{"formula": "tetragonal CsRb3Pd2H8", "sg": "P-4", "xc": "HSE", "remark": "doubtful: it includes the strain energy of another functional's geometry", "energy of mixing from Cs2PdH4 and Rb2PdH4 in the P42/mnm structure [meV/atom]": 2.579}